DFT results

compound & symmetry & functional & intensity reflection coefficient at 450 nm [%] & intensity reflection coefficient at 550 nm [%] & intensity reflection coefficient at 633 nm [%] & intensity reflection coefficient at 650 nm [%] \\
\hline
orthorhombic Y$_{2}$PdPt$_{5}$ & Pbam & r²SCAN & 64 & 57 & 51 & 50 \\
tetragonal V$_{2}$MnRh & P4/mmm & r²SCAN & 51 & 56 & 57 & 58 \\
orthorhombic Rh$_{3}$CuAl$_{4}$ & Pmmm & r²SCAN & 42 & 53 & 60 & 61 \\
Zr2Pd3Au2 & C2/m & r²SCAN & 51 & 49 & 52 & 52 \\
MgAg2Zn9 & R-3m & r²SCAN & 74 & 70 & 70 & 71 \\
Co3Ga2Ge2 & Immm & r²SCAN & 41 & 45 & 47 & 48 \\
hexagonal CaNi$_{2}$Al$_{3}$ & P6/mmm & r²SCAN & 49 & 44 & 47 & 47 \\
Sc6PtAs2S3 & C2/m & r²SCAN & 32 & 32 & 32 & 33 \\
orthorhombic MgNi$_{2}$Si & Pnma & r²SCAN & 45 & 51 & 56 & 57 \\
monoclinic Sr$_{2}$AuSb$_{2}$ & C2/m & r2SCAN+rVV10 & 41 & 45 & 41 & 41 \\
hexagonal Hf$_{3}$Zr$_{7}$Ga$_{3}$Sb$_{3}$ & P-62m & r²SCAN & 51 & 52 & 51 & 52 \\
tetragonal BaMnGa$_{2}$Ge & P4/mmm & r²SCAN & 51 & 49 & 52 & 52 \\
V3Cr3Mn2 & Pmmm & r²SCAN & 54 & 52 & 51 & 51 \\
monoclinic ZnInGa & C2/m & r²SCAN & 85 & 84 & 83 & 83 \\
tetragonal VCrPd & P4/nmm & r²SCAN & 55 & 58 & 58 & 58 \\
orthorhombic YAgAu$_{2}$ & Pmmn & r²SCAN & 54 & 64 & 69 & 70 \\
tetragonal Hf$_{2}$Ru$_{3}$Sn & P4/mmm & r²SCAN & 50 & 46 & 48 & 49 \\
SrCa2SiO & P4/mmm & r²SCAN & 36 & 33 & 33 & 33 \\
La2Pt4AgSi3 & P-4m2 & r²SCAN & 43 & 44 & 49 & 50 \\
monoclinic Ni$_{6}$Zn$_{5}$Al & P2/m & r²SCAN & 43 & 57 & 63 & 64 \\
Ti3NbIn2N2 & P3m1 & r²SCAN & 51 & 54 & 54 & 53 \\
monoclinic La$_{4}$Ni$_{2}$Hg$_{3}$ & P2/m & r²SCAN & 49 & 57 & 58 & 58 \\
tetragonal Ca$_{5}$Pd$_{4}$In & P4/mmm & r²SCAN & 49 & 63 & 72 & 73 \\
cubic CaLaAuSn & F-43m & r²SCAN & 60 & 58 & 49 & 48 \\
tetragonal Ta$_{3}$Ir$_{4}$Al & P4/mmm & r²SCAN & 52 & 50 & 45 & 43 \\
orthorhombic TiRu$_{3}$P$_{2}$ & Pmc2$_{1}$ & r²SCAN & 55 & 58 & 59 & 59 \\
Ba2MgRh4Sn3 & P-4m2 & r²SCAN & 51 & 54 & 51 & 52 \\
orthorhombic MgNiIn & Pnma & r²SCAN & 44 & 50 & 60 & 61 \\
hexagonal LaY$_{2}$In$_{6}$ & P6/mmm & r²SCAN & 56 & 60 & 60 & 60 \\
hexagonal Pd$_{5}$AuAl$_{3}$ & P6$_{3}$/mcm & r²SCAN & 43 & 58 & 66 & 68 \\
monoclinic SrAu$_{3}$Al$_{3}$ & P2$_{1}$/m & r²SCAN & 52 & 56 & 66 & 67 \\
CaScAu2 & P4/mmm & r²SCAN & 37 & 32 & 46 & 53 \\